{"formula": "SrMgHfPt₂", "sg": "I4̄m2, #119", "case": "point defect Au_Pt, sublattice concentration 1/10", "xc": "PET-OMat-S (machine-learned potential)", "energy of substitution [eV]": 0.92}
{"formula": "HfGe₃O₈", "sg": "C2/m, #12", "case": "point defect Ga_Ge (site 2 of 2), sublattice concentration 1/9", "xc": "DFT-r2SCAN", "energy of substitution [eV]": 1.13}
{"formula": "CaZn₃Ga", "sg": "I4mm, #107", "case": "point defect In_Ga, sublattice concentration 1/5", "xc": "DFT-PBEsol", "energy of substitution [eV]": 0.41}
{"formula": "Ca6AuZn5", "sg": "C2/m", "case": "Mg substituting for Zn (next to 8 Ca), 1 in 15", "xc": "DFT-HSE06", "remark": "doubtful: it includes the strain energy of another functional's geometry", "energy of substitution [eV]": 0.32}
{"formula": "Ba4N2FBr", "sg": "R-3m", "case": "C substituting for N, 1 in 8", "xc": "vdW-DF2", "remark": "doubtful: it includes the strain energy of another functional's geometry", "energy of substitution [eV]": 3.13}
{"formula": "Ag₄TeO₄S", "sg": "P2₁3, #198", "case": "point defect Se_S, sublattice concentration 1/4", "xc": "SevenNet-l3i5 (machine-learned potential)", "energy of substitution [eV]": 3.06}
{"formula": "YScPd", "sg": "Pnma, #62", "case": "point defect Au_Pd, sublattice concentration 1/8", "xc": "OFR2", "remark": "doubtful: it includes the strain energy of another functional's geometry", "energy of substitution [eV]": -0.17}
{"formula": "Zr₃Se₂Te₄", "sg": "P3̄m1, #164", "case": "point defect Bi_Zr (next to 6 Te), sublattice concentration 1/12", "xc": "DFT (LDA)", "remark": "doubtful: it includes the strain energy of another functional's geometry", "energy of substitution [eV]": 3.37}
{"formula": "Co2AuTe4", "sg": "I41/amd", "case": "Se substituting for Te, 1 in 16", "xc": "DFT-PBEsol", "energy of substitution [eV]": -0.03}
{"formula": "Ti₄Nb₃VN₈", "sg": "Cm, #8", "case": "point defect Mo_Ti (site 3 of 4), sublattice concentration 1/12", "xc": "DFT-HSE06", "remark": "doubtful: the cell isn't fully relaxed", "energy of substitution [eV]": 3.28}
{"formula": "Sc2TaNbO8", "sg": "C2", "case": "N substituting for O (site 4 of 4), 1 in 32", "xc": "DFT-r2SCAN", "energy of substitution [eV]": 5.40}
{"formula": "TaWSSe₃", "sg": "Cm, #8", "case": "point defect Br_Se (site 1 of 6), sublattice concentration 1/12", "xc": "DFT-r2SCAN", "remark": "doubtful: it includes the strain energy of another functional's geometry", "energy of substitution [eV]": -0.50}